Calculated properties

- pristine (110) facet of Mo, ordered monolayer of the sulfonic acid C10H5F17O3S (R-SO3H → RSO3* + ½ H2, R = 1H,1H,2H,2H-perfluorodecyl), 3.58 molecules/nm², 1 per cell: BEEF-vdW on rev-vdW-DF2 geometries (remark: this kind of calculation missed its lab check; such changes were mostly too negative) Φ_coated − Φ_uncoated 0.09 eV
- cubic yttrium(III) oxide (No. 206), Si–Si complex (Si_Y–Si_Y), charge +1, spin 1/2, on the Y site with 6 O at a mean 2.28 Å and the Y site with 6 O at a mean 2.28 Å, about C1 symmetry, nucleus: Y with 6 O at 2.25 to 2.81 Å, 3.82 Å from the atom with the most spin: r2SCAN on HSE06 geometries (remark: this charge is never the stable one) Voronoi spin population of the atom 0.205 electrons
- Pd atom inserted into amorphous Si₃N₄, averaged over cells with only the lowest-energy site of each counted: PBEsol on r2SCAN geometries (remark: not checked against measurements; a learned potential made the glass; the guest binds to a flaw of the glass in some cells; charge or spin leaves the guest in some cells) (0/-) thermodynamic transition level above the valence band edge 2.09 eV
- monoclinic zirconium oxide, Ti–vacancy complex (Ti_Zr–V_O), charge -1, spin 1/2, on the O site with 3 Zr at a mean 2.09 Å, about C1 symmetry, nucleus: Zr with 6 O at 2.04 to 2.29 Å, 3.85 Å from the atom with the most spin: hybrid DFT (HSE06) (remark: hardly checked against measurements for such a metal; the isotropic part is numerically unsure by about 3 MHz; the isotropic part lacks core polarization) isotropic component of the ⁹¹Zr hyperfine tensor 32.3 MHz
- α-cristobalite SiO2(101) with 4.9 single silanols per nm², band of the rock of CH3 bonded to C (the lower in wavenumber of 2 such; one mode per cell) at the reacting site after the step O-H* + Hf(MeCp)2Me(OMe) → O-Hf(MeCp)Me(OMe)* + MeCpH, 1.6 nm² cell: rev-vdW-DF2 (remark: not checked against measurements; the product may have lower forms) infrared band strength per cell for out-of-plane polarisation 0.2 km/mol
- InGaZnO₄ in the amorphous phase, Ga atom (neighbours O at 1.83, 1.83 and 1.87 Å; nearest metal Zn at 2.91 Å; 2.07 Å from the defect) at an O vacancy holding one H (charge 0; as H on metal; the missing O was bonded to 1 Ga and 3 Zn; nearest metals Zn at 1.7 Å, Zn at 1.9 Å, Ga at 2.1 Å, Zn at 2.2 Å and In at 3.4 Å): HSE06 on r2SCAN geometries (remark: a learned potential made the glass; it may ionize in a larger cell; this form is never the stable one in HSE06) site-projected s spin magnetisation (PAW sphere) 0.028 electrons, p-electron spin moment of the atom within its PAW sphere 0.044 electrons, net spin of d character in the atom's projector augmented-wave sphere 0.012 electrons
- near-interface Al-Sn bond in amorphous Al₂O₃/SnO(001), 0.7 Å into the SnO from interface 1, total charge 0, reaction: Al-Sn + NH3 → Al-NH2 + H-Sn: HISS (remark: one path at one site in one model; may include a change elsewhere in the stack; not checked against measurements) energy of the initial state with respect to the neutral site plus free NH₃ -0.14 eV, E_TS relative to neutral site + NH₃(g) 2.86 eV, relative energy of the final state (zero: separated neutral site and NH₃ gas molecule) 1.08 eV
- HfO₂ (monoclinic, (001) orientation) on SiO₂ (amorphous), Si atom (bonded to 1 H at 1.46 Å and 3 O at 1.60 to 1.64 Å; bonded to the added H; 1.8 Å into the amorphous SiO2 from the interface) at interstitial H (charge -1; 3.1 Å into the amorphous SiO2 from the interface) in a stack: HSE06 ΔSCF (remark: atoms' shifts narrowly missed their lab check; one small model of the interface; the frozen core made Si's shifts 12% too large in test molecules) Si 2p core-level shift (CLS) referenced to the same atom in the defect-free cell -0.45 eV
- shorted FeCAP made of (111)-oriented Pca21 Hf₀.₅Zr₀.₅O₂ and Ru(0001) electrodes, 6 cation planes thick, ordered alloy, hcp Ru strained to fit the film, abrupt single-domain model, polarization counted from cubic fluorite, with Mo in place of all the outermost cations and 1 O added for each outermost cation at its top interface, at the top electrode: spin-polarized r2SCAN+rVV10 on geometries relaxed without spin (remark: the same calculation in r2SCAN+rVV10 missed its lab check; rough, as the potential in the film isn't linear; includes any change in the interface's bonding) change in electron Schottky barrier height on polarization reversal (P away from minus toward the electrode) 0.11 eV
- bare bixbyite In2O3(111), Cl atom (bonded to 2 In of the surface) of reacted HCl (split into Cl (on In) and H (on O)), coverage 0.56 per nm²: r2SCAN ΔSCF on r2SCAN+rVV10 geometries (remark: its lab check passed, but had no case like this; other products may be lower) E_B(Cl 2p3/2) (adsorbate-free surface E_vac = 0, calibrated to one experimental line) 203.55 eV
- thermal ALD of iridium on Ir(111) from cyclopentadienylbis(ethylene)iridium(I) with consecutive NH₃ and H₂ pulses, doses: 10 Pa for 2 s then 100 Pa for 10 s then 100 Pa for 10 s, with 5 s purges: a mean-field microkinetic model on optB88-vdW//rev-vdW-DF2 (worse than guessing on published processes) (remark: this model missed its lab check; the model has no sink for the precursor's carbon, so any that stays limits growth; no growth of Ir, with solid C favoured; that may be false, as this functional puts deposition too far uphill) net areal density of Ir atoms added per cycle at 200 °C 0.013 atoms/nm²
- bilayer of GaSe-type Ga2SSe (S-Ga-Ga-Se from the bottom) on H-MoTe2 sliding from AbA BaaB to AbA CbbC stacking, anion positions in capital letters, lowest plane first, strained to remove the lattice mismatch: r2SCAN+rVV10 (remark: not checked against measurements) lattice parameter 3.600 Å, biaxial strain of the H-MoTe2 layer 1.8 %, biaxial strain of the GaSe-type Ga2SSe (S-Ga-Ga-Se from the bottom) layer -1.76 %, magnitude of the electrostatic potential step across a lone GaSe-type Ga2SSe layer on this lattice 0.215 V, change in the electrostatic potential step (top vacuum minus bottom vacuum) 11.8 mV, reversible 2D polarisation P_⊥ (half the absolute change in perpendicular dipole moment per unit area) 0.052 pC/m
- atomic Cl on the Si-terminated C49-TiSi2(021) surface, axes a < c < b, 1.2 Cl atoms/nm², most stable site: rev-vdW-DF2 (remark: the real surface would probably be partly covered by its own adatoms) h_Cl above the clean-surface top atomic plane 1.19 Å, shortest Cl–Si distance 2.17 Å, shortest Cl–Ti distance 2.58 Å, Bader net atomic charge Q(Cl) -0.72 e
- Si₂Cl₆(ads) → SiCl₂SiCl₃(ads) + Cl(ads) on clean Si-terminated ZrSi₂(021), axes c < a < b: RPBE//rev-vdW-DF2 (remark: not checked against measurements; an adsorbed state has a lower form, perhaps behind a barrier) ΔE_r (each adsorbed species calculated separately) -0.96 eV
- net reaction PtF₆(gas) + 3 HCOOH(gas) → Pt(solid) + 3 CO₂(gas) + 6 HF(gas): RPBE//rev-vdW-DF2 (remark: this method missed its lab check, putting depositions too far uphill) E_elec(products) − E_elec(reactants) -8.93 eV, Gibbs free energy of reaction at 200 °C and 1 bar partial pressure of each gas -12.19 eV, Gibbs free energy of reaction at 300 °C and 1 bar partial pressure of each gas -12.83 eV, Gibbs free energy of reaction at 400 °C and 1 bar partial pressure of each gas -13.48 eV
- reaction Hf(NH3)CpCl2* → Hf(HCl)(NH2)CpCl* on Hf/N-terminated HfN(100): optB88-vdW//rev-vdW-DF2 (remark: this method puts whole depositions too far uphill) ΔE_r (each adsorbed species calculated separately) 1.34 eV
- Al_Ga near the a-HfO₂/a-InGaZnO₄ interface, depth in a-InGaZnO₄ = 2.9 Å, relative to interface 1: HISS (remark: one site in one model; a metastable level in HSE06; involves a charge at which the stack's own anions bond to each other; the same calculation in HSE06 missed its lab check) defect level (+2/+1) above E_V of a-InGaZnO₄ 1.76 eV
- Si dangling bond (backed by three O) with added S near the interface of SiO2 on Si0.75Ge0.25(110) strained to Si, depth in a-SiO₂ = 4.3 Å, relative to interface 2: hybrid DFT (HSE06) (remark: one site in one model; a lower structure may be missing; this method missed its lab check) energy of the 0/-1 transition level relative to the valence-band edge of Si₀.₇₅Ge₀.₂₅ 0.38 eV
- wurtzite zinc(II) oxide (No. 186), In–Na complex (In_Zn–Na_Zn), charge 0, atom: In with 4 O at 2.02 to 2.09 Å, part of the defect: DFT (r2SCAN) net Bader charge on In in the ground state 1.80 e
- H-covered GaN(000-1), reaction SiH2Cl2(g) + H* → SiH2Cl* + HCl(g) (exchange with a surface group; the molecule's Cl atom bonds to the surface group's H atom, and the rest of the molecule stays on the surface) at a surface N atom, H on three top atoms in four, 1.05 nm² cell: r2SCAN+rVV10 (remark: the saddle covers only part of the step) TS distance between the Cl and H atoms that become bonded 2.20 Å, TS bond length of the Si–Cl bond that is cleaved 2.94 Å, TS bond length of the N–H bond that is cleaved 1.03 Å, minimum possible magnitude of the imaginary frequency at the saddle point 48 cm⁻¹
- diffusion of Pd along the Rh(111)–α-quartz SiO₂(0001) coincidence boundary, SiO₂ being O-terminated, commensurate 13:4 interface supercell, rotated 13.9°, SiO₂ strained -1.5%/-1.5%: DFT (r2SCAN) (remark: this method missed its lab check; an idealized interface) ΔE_sub of Pd relative to the most stable Pd state there 0.00 eV, energy of the Pd_Rh–v_Rh pair above the most favourable Pd configuration there 0.28 eV, Pd interstitial(cy) energy relative to the Pd ground-state configuration there 0.83 eV
- prereaction complex for the ligand exchange SnCl₂(g) + In(CH₃)₃(g) → Sn(CH₃)Cl(g) + In(CH₃)₂Cl(g), singlet spin state: ωB97M-V//ωB97X-D3(BJ) (remark: not checked against measurements) H − H(separated reactants) at 298 K -13.4 kJ/mol
- bare CoSi2(111), ending in a Si-Co-Si trilayer, Cl atom (bonded to Mo, and to Si and Co of the surface) of intact adsorbed MoOCl4, coverage 0.91 per nm²: r2SCAN on r2SCAN+rVV10 geometries (remark: partly dissociated, with a bond stretched by over 18%; at best metastable, as a reacted form is lower) net Bader charge of the chlorine atom in the ground state -0.60 e, atoms-in-molecules (AIM) charge on Cl with the core vacancy present and its charge counted -0.07 e, adsorbate's uptake of Bader electrons in response to core ionisation (overstates the charge transfer) 0.59
- hexagonal La2O3 (P-3m1), Al on La's site next to Al on La's site, charge 0, Ci but nearly C2h symmetry: PBEsol at r2SCAN's lattice Al–O separation averaged over 3 neighbouring O atoms around the defect's other Al atom 1.796 Å, mean separation of one of the defect's two aluminum atoms from 3 neighbouring oxygen atoms 1.796 Å
- theta-Al2O3 (C2/m), Hf on Al's site next to Hf on Al's site, charge +1, spin 1/2, on the Al site with 6 O at a mean 1.93 Å and the Al site with 6 O at a mean 1.93 Å, about Cs symmetry, nucleus: O with 1 Al at 1.74 Å and 2 Hf at 2.07 Å, 2.07 Å from the atom with the most spin: r2SCAN on HSE06 geometries (remark: in a test radical the isotropic part was over 25% off the all-electron value) ¹⁷O A_iso -4.28 MHz, uniaxial hyperfine constant b of the oxygen-17 nucleus (A∥ = a + 2b) -8.28 MHz
- monoclinic hafnium dioxide (No. 14), La–Nb complex (La_Hf–Nb_Hf), ground-state configuration in each charge state: hybrid DFT (HSE06) (remark: not checked against measurements) ΔE^f (q = 0, hydrostatic, ΔV/V_0 = -1.5%) 190 meV, ΔE^f (q = 0, hydrostatic, ΔV/V_0 = +1.5%) -214 meV, change in defect formation energy at -2% biaxial strain in the (001) plane for charge state 0 297 meV, change in defect formation energy at +2% biaxial strain in the (001) plane for charge state 0 -358 meV, ΔE^f (q = 0, σ ∥ [100], ε = -1%) 55 meV, ΔE^f (q = 0, σ ∥ [100], ε = +1%) -64 meV
- reconstructed fluorinated β-Ga₂O₃(010) surface exposing terminal and bridging F, following replacement of 0.7 O per nm² with 2 F each, 1.37 nm^2 surface supercell: RPBE//r2SCAN+rVV10 (remark: a rebuilt layer, which a real surface needn't reach) ΔV_vac relative to the unmodified surface, referenced to the bulk-like potential in the slab interior 0.10 eV
- 4-layer GaS stack in AbbA BccB CaaC BccB stacking order, stacking sequence read from the bottom up, capital letters denote anions: optB86b-vdW (remark: not checked against measurements; this method probably binds layers somewhat too strongly) interlayer binding energy per unit area per interface 19.26 meV/Å²
- *AlH(CH₃)₂Cl → *AlH(CH₃)Cl + *CH₃ on the Al-terminated (10-11) facet of Ni₂Al₃: rev-vdW-DF2 (remark: this method puts whole depositions too far uphill) ΔE_r (each adsorbed species calculated separately) -0.55 eV
- shorted FeCAP made of (001)-oriented Pca21 HfO₂ and Mo(110) electrodes, 8 cation planes thick, bcc Mo strained to fit the film, abrupt single-domain model, polarization counted from cubic fluorite, with 1 O removed for each outermost cation at its top interface, polarized away from the top interface: PBEsol on r2SCAN+rVV10 geometries (remark: not checked against measurements) ΔΦ_Bn (top interface, vs. stoichiometric interface) -0.26 eV
- amorphous Ga-Zn mixed oxide with a molar Ga-to-Zn ratio of 1:2, O atom (bonded to 1 Ga and 3 Zn; 3.90 Å from the defect) at an O vacancy holding one H (charge -1; as H on metal; the missing O was bonded to 1 Ga and 3 Zn; nearest metals Zn at 1.7 Å, Ga at 1.9 Å, Zn at 1.9 Å, Zn at 2.0 Å and Zn at 3.5 Å): LAK on r2SCAN geometries (remark: such values missed their lab check; a learned potential made the glass; it may ionize in a larger cell; metals trap two of the electrons, and in HSE06 such forms are almost never as stable as charge +1) electric quadrupole coupling constant C_Q of the O-17 nucleus 2.48 MHz
- amorphous In-Zn mixed oxide with a molar In-to-Zn ratio of 1:2, 19 non-hydroxyl O atoms (those within 4 Å of the defect) at an O vacancy holding two H (charge +2; as one H on metal and a hydroxyl; the missing O was bonded to 1 In and 3 Zn; nearest metals Zn at 1.9 Å, Zn at 2.0 Å, In at 2.2 Å, Zn at 2.2 Å and Zn at 2.8 Å): DFT (r2SCAN) (remark: not checked against measurements; a learned potential made the glass; without the cell's charged background, about 0.2 eV higher per unit of positive charge) initial-state contribution to the mean oxygen 1s binding-energy shift from the same atoms in the absence of the defect 0.09 eV